## HfZrO<sub>4</sub> (hafnium zirconium oxide) (Pc, monoclinic), (C<sub>O</sub> + W<sub>Hf</sub>) complex, polar orthorhombic phase, Hf and Zr in alternate (001) planes, charge +1, spin 1/2, on the O site with 2 Hf and 1 Zr at a mean 2.11 Å, about C1 symmetry, nucleus: C with 1 W at 1.85 Å, 1 Hf at 2.36 Å and 1 Zr at 2.36 Å, part of the defect and with the most spin
HSE results
remark: this charge is never the stable one
smallest-magnitude principal value of the ¹³C hyperfine tensor: -12.8 MHz
intermediate-magnitude principal value of the ¹³C hyperfine tensor: -14.6 MHz
principal ¹³C hyperfine coupling constant of largest magnitude: 118 MHz
core spin-polarisation contribution to the ¹³C Fermi contact term: -50.7 MHz

## 3C-SiC (F-43m), B on C's site next to B on Si's site, 3C polytype, charge -1, spin 1/2, about C3v symmetry, nucleus: C with 1 B at 1.70 Å and 3 Si at 1.89 to 1.90 Å, 2.93 Å from the atom with the most spin, mean of 3 alike
HSE results
smallest-magnitude principal value of the ¹³C hyperfine tensor: 8.29 MHz
intermediate-magnitude principal value of the ¹³C hyperfine tensor: 8.99 MHz
principal ¹³C hyperfine coupling constant of largest magnitude: 22.9 MHz
core spin-polarisation contribution to the ¹³C Fermi contact term: -4.39 MHz